Computed values

According to HSE06 ΔSCF on r2SCAN+rVV10 geometries, a surface In atom (bonded to 5 O; 1.5 Å below the adsorbate-free surface's top heavy atom) beside the adsorbed product of the step O-ZnEt* + H2O → O-Zn(OH)* + C2H6 (earlier: ZnEt2 binds at O-H and loses Et as C2H6) on hydroxylated bixbyite In₂O₃(111) surface with 3.4 bridging OH groups per nm² (areal coverage of 0.56 per square nanometer) (remark: its lab check passed, but had no case like this; the product may have lower forms) has a XPS chemical shift of In 3d5/2 from the substrate component of 0.57 eV.
According to r2SCAN ΔSCF on r2SCAN+rVV10 geometries, an In atom (bonded to 3 C, and to O of the surface) of intact adsorbed InMe3 on hydroxylated MgO(111), with 13.1 bridging OH per nm² (coverage 1.09 per nm²) (remark: not checked against measurements) has an In 3d5/2 CLS w.r.t. In bound to 3 C in gaseous Me3In of -3.24 eV, a ΔBE_initial(In 3d5/2) vs. In bonded to 3 C in gaseous InMe3 of -2.26 eV and an In 3d5/2 final-state shift ΔEfs, referenced to In bonded to 3 C in the free TMIn molecule of -0.98 eV.
According to PBEsol ΔSCF on r2SCAN+rVV10 geometries, an In atom (in C2H6In; bonded to 2 C, and to 2 O of the surface) of the adsorbed product of the step O-H* + InMe3 → O-InMe2* + CH4 on alpha-quartz SiO₂(0001) bearing 9.7 geminal silanol groups per square nanometer (areal coverage of 0.70 per square nanometer) (remark: not checked against measurements; the product may have lower forms) has an In 3d5/2 CLS w.r.t. In bound to 3 C in gaseous Me3In of -0.04 eV.